DFT-HSE06 run on Ag3F6K (space group Cmmm) finished: highest Ag on-site moment magnitude within atom-centered spheres = 0.56 Bohr magnetons, highest F on-site moment magnitude within atom-centered spheres = 0.11 Bohr magnetons
r2SCAN+rVV10 shifted to the HSE06 gap run on Cl6KPdZn (space group C2) finished: RI (long-wavelength limit) = 1.95, electronic part of the relative permittivity (εel) = 3.80, real refractive index (589 nm) = 2.00, birefringence in the long-wavelength limit = 0.127, optical anisotropy Δn (589 nm) = 0.155, absorption threshold for vertical transitions at α = 1 μm⁻¹ = 1.95 eV